First-principles data

| Compound | System | Functional | Result |
|---|---|---|---|
| the second transition state in the aqueous cleavage of the Ge-Ge bond of GeH(GeH3)F-GeH3 (a cluster model of germanium) by F⁻ | 3 further explicit waters, etchant at 1 mol/L, associative path; at this point: Ge-O forms and Ge-Ge breaks | B3LYP-D4/C-PCM | Ge–Ge(leaving group) distance 3.339 Å; magnitude of the imaginary vibrational frequency 46 cm-1; d(Ge–O) of the forming bond 2.874 Å; entering group–reaction centre–leaving group angle 107 degrees |
| intermediate in the aqueous cleavage of the Ge-Ge bond of Ge(GeH3)F2-GeH3 (a cluster model of germanium) by water | 3 further explicit waters, in pure water, direct path with no adduct; at this point: with the bond broken and a new group on the center | B3LYP-D4/C-PCM | Ge–Ge(leaving group) distance 4.325 Å; internuclear separation R(Ge–O) of the new bond 1.786 Å; new bond–leaving group bond angle 56 degrees |
| second transition state in the aqueous cleavage of the Ge-Ge bond of Ge(OH)3-GeH3 (a cluster model of germanium) by OH⁻ | 3 further explicit waters, etchant at 1 mol/L, associative path; at this point: Ge-Ge breaks | B3LYP-D4/C-PCM | Ge–Ge(leaving group) distance 3.388 Å; magnitude of the imaginary vibrational frequency 66 cm-1 |
| transition state in the aqueous oxidation of the Ge-Ge bond of Ge(SiH3)2(OH)-GeH3 (a cluster model of SiGe) by peracetic acid | 3 further explicit waters, etchant at 1 mol/L, one-step oxidation; at this point: 3 Ge-O bonds form, Ge-Ge breaks and O-O breaks | B3LYP-D4/C-PCM | Ge–Ge(leaving group) distance 2.611 Å; magnitude of the imaginary vibrational frequency 528 cm-1 |
| transition state in the aqueous oxidation of the Ge-Ge bond of GeH2(GeH3)-GeH3 (a cluster model of germanium) by HO2⁻ | 3 further explicit waters, etchant at 1 mol/L, one-step oxidation; at this point: 2 Ge-O bonds form, Ge-Ge breaks, O-O breaks and H transfer | B3LYP-D4/C-PCM | Ge–Ge(leaving group) distance 2.583 Å; magnitude of the imaginary vibrational frequency 521 cm-1; d(Ge–O) of the forming bond 2.278 Å; entering group–reaction centre–leaving group angle 52 degrees |
| third intermediate in the aqueous cleavage of the Ge-Ge bond of GeHF2-GeH3 (a cluster model of germanium) by F⁻ | 3 further explicit waters, etchant at 1 mol/L, associative path; at this point: with the bond broken and a new group on the center | B3LYP-D4/C-PCM | Ge–Ge(leaving group) distance 4.439 Å; internuclear separation R(Ge–O) of the new bond 2.008 Å; new bond–leaving group bond angle 43 degrees |
| intermediate in the aqueous cleavage of the Ge-Ge bond of Ge(GeH3)3-GeH3 (a cluster model of germanium) by OH⁻ | 3 further explicit waters, etchant at 1 mol/L, direct path with no adduct; at this point: with the bond broken and a new group on the center | B3LYP-D4/C-PCM | Ge–Ge(leaving group) distance 4.152 Å; internuclear separation R(Ge–O) of the new bond 1.857 Å; new bond–leaving group bond angle 52 degrees |
| third transition state in the aqueous cleavage of the Ge-Ge bond of GeH(OH)2-GeH3 (a cluster model of germanium) by OH⁻ | 3 further explicit waters, etchant at 1 mol/L, associative path; at this point: H transfer | B3LYP-D4/C-PCM | Ge–Ge(leaving group) distance 4.219 Å; magnitude of the imaginary vibrational frequency 1367 cm-1 |
| the second transition state in the aqueous cleavage of the Ge-Ge bond of GeH(GeH3)2-GeH3 (a cluster model of germanium) by F⁻ | 3 further explicit waters, etchant at 1 mol/L, direct path with no adduct; at this point: Ge-O forms and H transfer | B3LYP-D4/C-PCM | Ge–Ge(leaving group) distance 4.307 Å; magnitude of the imaginary vibrational frequency 1378 cm-1; d(Ge–O) of the forming bond 2.147 Å; entering group–reaction centre–leaving group angle 43 degrees |
| intermediate in the aqueous cleavage of the Ge-Ge bond of Ge(SiH3)2(OH)-GeH3 (a cluster model of SiGe) by F⁻ | 3 further explicit waters, etchant at 1 mol/L, direct path with no adduct; at this point: with the bond broken and a new group on the center | B3LYP-D4/C-PCM | Ge–Ge(leaving group) distance 3.678 Å; internuclear separation R(Ge–F) of the new bond 1.845 Å; new bond–leaving group bond angle 157 degrees |
| first intermediate in the aqueous cleavage of the Ge-Ge bond of GeH(GeH3)F-GeH3 (a cluster model of germanium) by HF2⁻ | 3 further explicit waters, etchant at 1 mol/L, associative path; at this point: adduct | B3LYP-D4/C-PCM | Ge–Ge(leaving group) distance 2.439 Å |
| aqueous GeH3-GeH3 | before any attack on the bond shown by the dash | B3LYP-D4/C-PCM | Ge–Ge(leaving group) distance 2.433 Å |
| the second intermediate in the aqueous cleavage of the Ge-Ge bond of Ge(GeH3)(SiH3)(OH)-GeH3 (a cluster model of SiGe) by HF2⁻ | 3 further explicit waters, etchant at 1 mol/L, direct path with no adduct; at this point: with the bond broken and a new group on the center | B3LYP-D4/C-PCM | Ge–Ge(leaving group) distance 4.381 Å |
| the transition state in the aqueous oxidation of the Ge-Ge bond of GeH2(GeH3)-GeH3 (a cluster model of germanium) by Cl2 | 3 further explicit waters, etchant at 1 mol/L, one-step oxidation; at this point: 2 Ge-Cl bonds form, Ge-Ge breaks and Cl-Cl breaks | B3LYP-D4/C-PCM | Ge–Ge(leaving group) distance 2.644 Å; magnitude of the imaginary vibrational frequency 158 cm-1; d(Ge–Cl) of the forming bond 2.707 Å; entering group–reaction centre–leaving group angle 64 degrees |
| the second intermediate in the aqueous cleavage of the Ge-Ge bond of GeF3-GeH3 (a cluster model of germanium) by F⁻ | 3 further explicit waters, etchant at 1 mol/L, associative path; at this point: adduct | B3LYP-D4/C-PCM | Ge–Ge(leaving group) distance 2.453 Å; internuclear separation R(Ge–O) of the new bond 2.183 Å; new bond–leaving group bond angle 91 degrees |
| intermediate in the aqueous oxidation of the Ge-Ge bond of GeHF2-GeH3 (a cluster model of germanium) by H2O2 | 3 further explicit waters, etchant at 1 mol/L, multistep oxidation; at this point: adduct | B3LYP-D4/C-PCM | Ge–Ge(leaving group) distance 2.434 Å; internuclear separation R(Ge–O) of the new bond 1.911 Å; new bond–leaving group bond angle 117 degrees |
| second transition state in the aqueous cleavage of the Ge-Ge bond of GeH(GeH3)2-GeH3 (a cluster model of germanium) by OH⁻ | 3 further explicit waters, etchant at 1 mol/L, direct path with no adduct; at this point: H transfer | B3LYP-D4/C-PCM | Ge–Ge(leaving group) distance 4.162 Å; magnitude of the imaginary vibrational frequency 1312 cm-1 |
| second intermediate in the aqueous cleavage of the Ge-Ge bond of Ge(GeH3)(OH)2-GeH3 (a cluster model of germanium) by water (helped by ethylenediamine) | 3 further explicit waters, etchant at 1 mol/L, associative path; at this point: with the bond broken and a new group on the center | B3LYP-D4/C-PCM | Ge–Ge(leaving group) distance 4.265 Å |
| the second intermediate in the aqueous cleavage of the Ge-Ge bond of GeH(GeH3)2-GeH3 (a cluster model of germanium) by water | 3 further explicit waters, in pure water, direct path with no adduct; at this point: with the bond broken and a new group on the center | B3LYP-D4/C-PCM | Ge–Ge(leaving group) distance 4.361 Å; internuclear separation R(Ge–O) of the new bond 1.915 Å; new bond–leaving group bond angle 41 degrees |
| third transition state in the aqueous cleavage of the Ge-Ge bond of Ge(GeH3)2F-GeH3 (a cluster model of germanium) by HF2⁻ | 3 further explicit waters, etchant at 1 mol/L, associative path; at this point: H transfer | B3LYP-D4/C-PCM | Ge–Ge(leaving group) distance 4.098 Å; magnitude of the imaginary vibrational frequency 572 cm-1 |
| transition state in the aqueous oxidation of the Ge-Ge bond of Ge(GeH3)2(OH)-GeH3 (a cluster model of germanium) by H2O2 | 3 further explicit waters, etchant at 1 mol/L, one-step oxidation; at this point: 2 Ge-O bonds form, Ge-Ge breaks, O-O breaks and 2 H transfers | B3LYP-D4/C-PCM | Ge–Ge(leaving group) distance 2.632 Å; magnitude of the imaginary vibrational frequency 549 cm-1; d(Ge–O) of the forming bond 2.347 Å; entering group–reaction centre–leaving group angle 57 degrees |
| intermediate in the aqueous cleavage of the Ge-Ge bond of GeH3-GeH3 (a cluster model of germanium) by OH⁻ | 3 further explicit waters, etchant at 1 mol/L, direct path with no adduct; at this point: with the bond broken and a new group on the center | B3LYP-D4/C-PCM | Ge–Ge(leaving group) distance 4.542 Å; internuclear separation R(Ge–O) of the new bond 1.827 Å; new bond–leaving group bond angle 39 degrees |
| intermediate in the aqueous cleavage of the Ge-Ge bond of GeH2(GeH3)-GeH3 (a cluster model of germanium) by F⁻ | 3 further explicit waters, etchant at 1 mol/L, direct path with no adduct; at this point: with the bond broken and a new group on the center | B3LYP-D4/C-PCM | Ge–Ge(leaving group) distance 3.653 Å; internuclear separation R(Ge–F) of the new bond 1.881 Å; new bond–leaving group bond angle 165 degrees |
| transition state in the aqueous oxidation of the Ge-Ge bond of GeH2(GeH3)-GeH3 (a cluster model of germanium) by H2O2 with HF | 3 further explicit waters, etchant at 1 mol/L, its parts already together, one-step oxidation; at this point: 2 Ge-O bonds form, Ge-Ge breaks, O-O breaks and H transfer | B3LYP-D4/C-PCM | Ge–Ge(leaving group) distance 2.592 Å; magnitude of the imaginary vibrational frequency 712 cm-1; d(Ge–O) of the forming bond 2.593 Å; entering group–reaction centre–leaving group angle 53 degrees |